r2SCAN run on Ga5 La1 Pd2 [Immm, orthorhombic] finished: Im ε_inter at ħω = 0.5 eV = 51, Im ε_inter at ħω = 0.75 eV = 40, Im ε_inter at ħω = 1 eV = 34, Im ε_inter at ħω = 1.25 eV = 34, Im ε_inter at ħω = 1.5 eV = 29, Im ε_inter at ħω = 2 eV = 24
r2SCAN+rVV10 run on Cs2 H6 K1 Rb3 [C2/m, monoclinic] finished: me* = 0.56 m₀
r2SCAN run on Hf2Ga2Al [C2/m] finished: ε1 at 633 nm = 5.1, dielectric loss factor ε″ at 633 nm wavelength = 23
r2SCAN run on Ca3 Ge5 O14 Zn1 [P321, trigonal] finished: mean atoms-in-molecules (AIM) basin volume for Ca = 12.2 Å^3, mean atoms-in-molecules (AIM) basin volume for Zn = 8.6 Å^3, mean atoms-in-molecules (AIM) basin volume for Ge = 7.5 Å^3, mean atoms-in-molecules (AIM) basin volume for O = 14.2 Å^3
r2SCAN run on Al4 Mn5 V1 [P4/mmm, tetragonal] finished: spontaneous magnetization = 1.18 T, P(EF) = -22 %
r2SCAN run on Nb1 O4 Tc1 [I41md, tetragonal] finished: first-neighbor distance r(Nb–O) = 1.96 Å, first-neighbor distance r(Tc–O) = 1.96 Å
r2SCAN+U+rVV10 run on Co1 H10 O16 P4 [P-1, triclinic] finished: elastic stiffness constant C24 = 5.3 GPa, elastic stiffness constant C25 = 1.5 GPa, elastic stiffness constant C26 = 5.5 GPa, elastic stiffness constant C34 = 2.8 GPa, elastic stiffness constant C35 = -0.1 GPa, elastic stiffness constant C36 = 0.2 GPa
r2SCAN+rVV10 run on C12H21NO [P21, monoclinic] finished: shear modulus G = 6.8 GPa, tensile modulus = 17.2 GPa, Poisson's ratio = 0.25, density = 1.22 g/cm^3, bulk modulus = 10.7 GPa, elastic anisotropy index Aᵁ = 0.78
r2SCAN run on Ba2 Ir12 Si7 [P-6, hexagonal] finished: spectral reflectance R(λ) at 450 nm = 50 %, spectral reflectance R(λ) at 550 nm = 49 %, spectral reflectance R(λ) at 633 nm = 54 %, spectral reflectance R(λ) at 650 nm = 54 %
r2SCAN run on Ca2 In1 Zn1 [P4/mmm, tetragonal] finished: Im ε_inter at ħω = 0.5 eV = 56, Im ε_inter at ħω = 0.75 eV = 31, Im ε_inter at ħω = 1 eV = 15, Im ε_inter at ħω = 1.25 eV = 10, Im ε_inter at ħω = 1.5 eV = 10, Im ε_inter at ħω = 2 eV = 11
r2SCAN run on Ga4 Rh2 Ru1 Sr1 [R-3m, rhombohedral] finished: E_form = -0.6 eV per atom
r2SCAN+U+rVV10 run on Cl1 H1 Mn1 O1 [Pnma, orthorhombic] finished: EFG tensor eigenvalue Vzz for Cl = 1.21 ×10²¹ V/m², electric field gradient asymmetry η at the chlorine nucleus = 0.67, Cl NQCC (absolute value) = 2.39 MHz, highest Cl NQR frequency = 1.28 MHz